Computed values

With r2SCAN+U, we obtain for huntite-type TbFe3(BO3)4 an E<sub>form</sub> of -2.50 eV atom⁻¹.
With r²SCAN, we obtain for Pb<sub>2</sub>TiTcO<sub>6</sub> (lead titanium technetium oxide) in Imma, no. 74 a ρ<sub>calc</sub> of 7.96 g/cm3, a ΔE vs. competing phases of 74 meV atom⁻¹, a cohesive energy per atom of 5.31 eV atom⁻¹ and a density of states at the Fermi energy of 0.24 per eV per atom.
With r2SCAN+rVV10, we obtain for NaCu<sub>4</sub>Sb<sub>2</sub> (sodium copper antimonide) in R-3m, no. 166 a ρ<sub>calc</sub> of 6.69 g/cm3, a ΔE vs. competing phases of 15 meV atom⁻¹, a cohesive energy per atom of 3.43 eV atom⁻¹ and a density of states at the Fermi energy of 0.24 per eV per atom.
With r²SCAN, we obtain for the Ce-Ga compound Ce<sub>3</sub>Ga in Pm-3m, no. 221 a bulk modulus K of 40 GPa.